Calculated properties

transition-state theory on rev-vdW-DF2//r²SCAN+rVV10 predicts that the reaction [C2H3O2]* + Ru(tmm)(CO)3 → [C2H3O2]Ru(tmm)(CO)2* + CO (Ru(tmm)(CO)3 = tricarbonyl(trimethylenemethane)ruthenium) at a full inhibitor layer of acetic acid (bound by AcOH + OH* → C2H3O2* + H2O; 4.1 per nm²) on amorphous TiO2 with 4.1×10¹⁴ OH/cm² (1.46 nm² periodic slab, gas held at 10 Pa) (remark: not checked against measurements; an unconfirmed saddle; one patch of a glass that a learned potential made; with estimated vibrations) has a log10 of the net rate per site in s⁻¹, ignoring competing reactions (150 °C) of -16.0, a log10 of the net rate per site in s⁻¹, ignoring competing reactions (250 °C) of -13.1 and a log10 of the net rate per site in s⁻¹, ignoring competing reactions (350 °C) of -11.1.

transition-state theory on optB88-vdW//r²SCAN+rVV10 predicts that the reaction [CH3O]* + Ru(tmm)(CO)3 → [CH3O]Ru(tmm)(CO)2* + CO (Ru(tmm)(CO)3 = tricarbonyl(trimethylenemethane)ruthenium) at a full inhibitor layer of trimethoxy(propyl)silane (bound by Si(nPr)(OMe)3 → SiC5H13O2* + CH3O*; 1.3 per nm²) on bare C54 TiSi2(001) surface (1.57 nm² periodic slab, gas held at 10 Pa) (remark: not checked against measurements; a higher saddle may lie on the way; a spectator ligand has slipped on or left its metal; an unconfirmed saddle; other bonds change too; the by-product is still bonded; the separated products may be too high; the slab has a lower form; with estimated vibrations) has a log10 of the net rate per site in s⁻¹, ignoring competing reactions (150 °C) of -11.4, a log10 of the net rate per site in s⁻¹, ignoring competing reactions (250 °C) of -9.2 and a log10 of the net rate per site in s⁻¹, ignoring competing reactions (350 °C) of -7.6.

transition-state theory on optB88-vdW//r²SCAN+rVV10 predicts that the reaction O-H* + Ru(tmm)(CO)3 → O-Ru(CO)3(tmm·H)* (Ru(tmm)(CO)3 = tricarbonyl(trimethylenemethane)ruthenium) at a full inhibitor layer of (dimethylamino)trimethylsilane (bound by SiMe3(NMe2) + H* → SiC3H9* + C2H7N; 3.9 per nm²) on amorphous Ta2O5 with 4.7×10¹⁴ OH/cm² (1.27 nm² periodic slab, gas held at 10 Pa) (remark: not checked against measurements; a structure isn't fully relaxed; from a constrained structure, not a true saddle; one patch of a glass that a learned potential made; the final products' energy is unknown; the slab has a lower form; with estimated vibrations) has a log10 of the net rate per site in s⁻¹, ignoring competing reactions (150 °C) of -65.8, a log10 of the net rate per site in s⁻¹, ignoring competing reactions (250 °C) of -53.4 and a log10 of the net rate per site in s⁻¹, ignoring competing reactions (350 °C) of -44.9.

transition-state theory on rev-vdW-DF2//r²SCAN+rVV10 predicts that the reaction [C11H19O2]* + Ru(EtCp)2 → EtCp* + [C11H19O2]Ru(EtCp) (Ru(EtCp)2 = bis(ethylcyclopentadienyl)ruthenium) at a full inhibitor layer of 2,2,6,6-tetramethyl-3,5-heptanedione (enol) (bound by Hthd + OH* → C11H19O2* + H2O; 1.4 per nm²) on amorphous SiO2 with 4.1×10¹⁴ OH/cm² (1.45 nm² periodic slab, gas held at 10 Pa) (remark: not checked against measurements; a structure isn't fully relaxed; from a constrained structure, not a true saddle; one patch of a glass that a learned potential made; the final products' energy is unknown; the reference layer relaxed to a lower form; the slab has a lower form; with estimated vibrations) has a log10 of the net rate per site in s⁻¹, ignoring competing reactions (150 °C) of -91.7, a log10 of the net rate per site in s⁻¹, ignoring competing reactions (250 °C) of -74.8 and a log10 of the net rate per site in s⁻¹, ignoring competing reactions (350 °C) of -63.3.

transition-state theory on rev-vdW-DF2//r²SCAN+rVV10 gives the reaction CoCp2 → Co(C5H5)* + C5H5* (CoCp2 = bis(cyclopentadienyl)cobalt) at a full inhibitor layer of aniline (bound by aniline → C6H6N* + ½ H2; 5.4 per nm²), less one molecule per cell, on bare Cu(111) (1.48 nm² cell, gas at 10 Pa) (remark: not checked against measurements; a surface atom is drawn up, over an unknown barrier; from a constrained structure, not a true saddle; the final products' energy is unknown; with estimated vibrations) a log10 of the net rate per site in s⁻¹, ignoring competing reactions (150 °C) of -41.1, a log10 of the net rate per site in s⁻¹, ignoring competing reactions (250 °C) of -33.2 and a log10 of the net rate per site in s⁻¹, ignoring competing reactions (350 °C) of -27.8.

transition-state theory on optB88-vdW//r²SCAN+rVV10 predicts that the reaction N-H* + MoO2Cl2 → N-MoO2Cl* + HCl at a full inhibitor layer of butyltrihydroxysilane (bound by Si(nBu)(OH)3 + NH2* → SiC4H11O3* + NH3; 3.4 per nm²), less one molecule per cell, on amorphous Si3N4 with 4.3 NH2 and 4.3 NH per nm² (1.16 nm² cell, gas at 10 Pa) (remark: not checked against measurements; an unconfirmed saddle; its edge-sharing tetrahedra may be unusually reactive; one patch of a glass that a learned potential made; the reference layer relaxed to a lower form; the separated products may be too high; the slab has a lower form; with estimated vibrations) has a log10 of the net rate per site in s⁻¹, ignoring competing reactions (250 °C) of 3.2, a log10 of the net rate per site in s⁻¹, ignoring competing reactions (400 °C) of 2.9 and a log10 of the net rate per site in s⁻¹, ignoring competing reactions (550 °C) of 2.7.

transition-state theory on rev-vdW-DF2//r²SCAN+rVV10 gives the reaction HCOOH → O2CH* + H* (by O-H scission) on amorphous HfO2 with 6.7×10¹⁴ OH/cm² (1.19 nm² periodic slab, gas held at 10 Pa) (remark: this method missed its lab check on sticking probabilities; one patch of a glass that a learned potential made; other bonds change too; the product can fall back, so it assumes a further step that takes 1 s; the saddle may be that of another motion; with estimated vibrations) a log10 of the net rate per site in s⁻¹, ignoring competing reactions (150 °C) of 1.9, a log10 of the net rate per site in s⁻¹, ignoring competing reactions (250 °C) of -1.0, a log10 of the net rate per site in s⁻¹, ignoring competing reactions (350 °C) of -3.0 and a log10 of the net rate per site in s⁻¹, ignoring competing reactions (450 °C) of -4.4.

transition-state theory on r²SCAN+rVV10 predicts that the reaction [C2H3O2]* + MoO2Cl2 → Cl* + [C2H3O2]MoO2Cl* at a full inhibitor layer of acetic acid (bound by AcOH + OH* → C2H3O2* + H2O; 5.7 per nm²) on wz-CoO(0001) with 5.7 bridging OH nm⁻², as a model of the native oxide on cobalt (1.40 nm² periodic slab, gas held at 10 Pa) (remark: not checked against measurements; from a constrained structure, not a true saddle; in the adsorbed product the ligand only bridges to the surface; its electronic state is in doubt; the product can fall back, so it assumes a further step that takes 1 s; with estimated vibrations) has a log10 of the net rate per site in s⁻¹, ignoring competing reactions (250 °C) of -4.5, a log10 of the net rate per site in s⁻¹, ignoring competing reactions (400 °C) of -6.4 and a log10 of the net rate per site in s⁻¹, ignoring competing reactions (550 °C) of -7.6.

transition-state theory on optB88-vdW//r²SCAN+rVV10 predicts that the reaction RuCp2 → C10H9Ru* + H* (by C-H scission, with the H going to the surface's N; RuCp2 = bis(cyclopentadienyl)ruthenium) at a full inhibitor layer of aniline (bound by aniline → C6H6N* + ½ H2; 4.5 per nm²) on bare TiN(100) surface (1.78 nm² periodic slab, gas held at 10 Pa) (remark: not checked against measurements; from a constrained structure, not a true saddle; its electronic state is in doubt; the final products' energy is unknown; with estimated vibrations) has a log10 of the net rate per site in s⁻¹, ignoring competing reactions (150 °C) of -49.1, a log10 of the net rate per site in s⁻¹, ignoring competing reactions (250 °C) of -39.7 and a log10 of the net rate per site in s⁻¹, ignoring competing reactions (350 °C) of -33.2.

transition-state theory on rev-vdW-DF2//r²SCAN+rVV10 predicts that the reaction HfCp2Cl2 → C10H9Cl2Hf* + H* (by C-H scission; HfCp2Cl2 = dichlorobis(cyclopentadienyl)hafnium) at a full inhibitor layer of butanethiol (bound by BuSH → C4H9S* + ½ H2; 5.7 per nm²) on bare Ru(0001) (1.57 nm² cell, gas at 10 Pa) (remark: not checked against measurements; a surface atom is drawn up, over an unknown barrier; from a constrained structure, not a true saddle; the final products' energy is unknown; the inhibitors move aside, over an unknown barrier; with estimated vibrations) has a log10 of the net rate per site in s⁻¹, ignoring competing reactions (150 °C) of -79.1, a log10 of the net rate per site in s⁻¹, ignoring competing reactions (250 °C) of -64.3 and a log10 of the net rate per site in s⁻¹, ignoring competing reactions (350 °C) of -54.3.

transition-state theory on rev-vdW-DF2//r²SCAN+rVV10 predicts that the reaction Hf(MeCp)2Me(OMe) → C14H19HfO* + H* (by C-H scission; Hf(MeCp)2Me(OMe) = methoxo(methyl)bis(methylcyclopentadienyl)hafnium) on bare W(110) surface (1.13 nm² periodic slab, gas held at 10 Pa) (remark: this method missed its lab check on sticking probabilities; crowded by its periodic images; the adsorbed molecule has a nearly broken bond; with estimated vibrations) has a log10 of the net rate per site in s⁻¹, ignoring competing reactions (150 °C) of 4.1, a log10 of the net rate per site in s⁻¹, ignoring competing reactions (250 °C) of 4.1, a log10 of the net rate per site in s⁻¹, ignoring competing reactions (350 °C) of 4.0 and a log10 of the net rate per site in s⁻¹, ignoring competing reactions (450 °C) of 4.0.

transition-state theory on optB88-vdW//r²SCAN+rVV10 predicts that the reaction AcOH → OAc* + H* (by O-H scission; AcOH = acetic acid) on hydroxylated monoclinic ZrO2(-111), with 4.5 bridging OH per nm² (1.33 nm² cell, gas at 10 Pa) (remark: r2SCAN+rVV10 missed its lab check on sticking probabilities; includes a rearrangement of the surface; no saddle was found; the product can fall back, so it assumes a further step that takes 1 s; with estimated vibrations) has a log10 of the net rate per site in s⁻¹, ignoring competing reactions (150 °C) of 2.4, a log10 of the net rate per site in s⁻¹, ignoring competing reactions (250 °C) of -0.5, a log10 of the net rate per site in s⁻¹, ignoring competing reactions (350 °C) of -2.4 and a log10 of the net rate per site in s⁻¹, ignoring competing reactions (450 °C) of -3.8.

transition-state theory on HSE06-D3(BJ)//r²SCAN+rVV10 gives the reaction O-H* + HfCp2Cl2 → O-Hf(C5H5)Cl2* + CpH (HfCp2Cl2 = dichlorobis(cyclopentadienyl)hafnium) on OH-terminated a-WO3 (4.1 OH/nm²) as a model for tungsten native oxide (1.46 nm² periodic slab, gas held at 10 Pa) (remark: r2SCAN+rVV10 missed its lab check on sticking probabilities; a lower path may exist; one patch of a glass that a learned potential made; with estimated vibrations) a log10 of the net rate per site in s⁻¹, ignoring competing reactions (150 °C) of -4.7, a log10 of the net rate per site in s⁻¹, ignoring competing reactions (250 °C) of -4.0, a log10 of the net rate per site in s⁻¹, ignoring competing reactions (350 °C) of -3.7 and a log10 of the net rate per site in s⁻¹, ignoring competing reactions (450 °C) of -3.5.

transition-state theory on ωB97M-V//r²SCAN+rVV10 gives the reaction HfCl4 → HfCl3* + Cl* on a-Al2O3 surface covered with fluorine at 7.2 atoms/nm² (1.11 nm² periodic slab, gas held at 10 Pa) (remark: r2SCAN+rVV10 missed its lab check on sticking probabilities; an unconfirmed saddle; includes a rearrangement of the surface; one patch of a glass that a learned potential made; the product can fall back, so it assumes a further step that takes 1 s; the slab has a lower form; with estimated vibrations) a log10 of the net rate per site in s⁻¹, ignoring competing reactions (150 °C) of 2.4, a log10 of the net rate per site in s⁻¹, ignoring competing reactions (250 °C) of 1.9, a log10 of the net rate per site in s⁻¹, ignoring competing reactions (350 °C) of 0.9 and a log10 of the net rate per site in s⁻¹, ignoring competing reactions (450 °C) of -1.1.

transition-state theory on r²SCAN+rVV10 predicts that the reaction C2H5O* → C2H4 + OH* at a full inhibitor layer of ethanol (bound by EtOH + OH* → C2H5O* + H2O; 5.6 per nm²) on Cu2O(100) with 5.6×10¹⁴ cm⁻² bridging OH (copper native oxide model) (1.43 nm² surface unit cell) (remark: this method missed its lab check on layers' densities and losses) has a log10 of the net rate per site in s⁻¹, ignoring competing reactions (150 °C) of -13.5, a log10 of the net rate per site in s⁻¹, ignoring competing reactions (250 °C) of -8.3, a log10 of the net rate per site in s⁻¹, ignoring competing reactions (350 °C) of -4.8 and a log10 of the net rate per site in s⁻¹, ignoring competing reactions (450 °C) of -2.3.

transition-state theory on rev-vdW-DF2//r²SCAN+rVV10 gives the reaction Cl* + SiH2Cl2 → H* + SiHCl3 on Cl-terminated Si0.5Ge0.5(100)-(2×1) (one Cl per dimer atom) (1.22 nm² periodic slab, gas held at 10 Pa) (remark: this method missed its lab check on sticking probabilities; one random arrangement of the alloy) a log10 of the net rate per site in s⁻¹, ignoring competing reactions (150 °C) of -13.0, a log10 of the net rate per site in s⁻¹, ignoring competing reactions (250 °C) of -10.5, a log10 of the net rate per site in s⁻¹, ignoring competing reactions (350 °C) of -8.8 and a log10 of the net rate per site in s⁻¹, ignoring competing reactions (450 °C) of -7.6.

transition-state theory on optB88-vdW//r²SCAN+rVV10 predicts that the reaction O-H* + MoOCl4 → O-MoOCl3* + HCl on disordered RuO2 adlayer on Ru(0001) with surface OH coverage of 3.8 per nm² (model of native RuOx on Ru) (1.57 nm² periodic slab, gas held at 10 Pa) (remark: r2SCAN+rVV10 missed its lab check on sticking probabilities; includes a rearrangement of the surface; its electronic state is in doubt; one patch of a glass that a learned potential made; other bonds change too; with estimated vibrations) has a log10 of the net rate per site in s⁻¹, ignoring competing reactions (150 °C) of 3.5, a log10 of the net rate per site in s⁻¹, ignoring competing reactions (250 °C) of 4.1, a log10 of the net rate per site in s⁻¹, ignoring competing reactions (350 °C) of 4.1 and a log10 of the net rate per site in s⁻¹, ignoring competing reactions (450 °C) of 4.1.

transition-state theory on rev-vdW-DF2//r²SCAN+rVV10 gives the reaction BuSH → SBu* + H* (by S-H scission; BuSH = butanethiol) on amorphous MoO3 with 4.1 OH per nm² (a model of molybdenum's native oxide) (1.46 nm² cell, gas at 10 Pa) (remark: this method missed its lab check on sticking probabilities; an upper limit; from a constrained structure, not a true saddle; one patch of a glass that a learned potential made; other bonds change too; the product can fall back, so it assumes a further step that takes 1 s; with estimated vibrations) a log10 of the net rate per site in s⁻¹, ignoring competing reactions (150 °C) of -15.6, a log10 of the net rate per site in s⁻¹, ignoring competing reactions (250 °C) of -15.4, a log10 of the net rate per site in s⁻¹, ignoring competing reactions (350 °C) of -15.2 and a log10 of the net rate per site in s⁻¹, ignoring competing reactions (450 °C) of -15.1.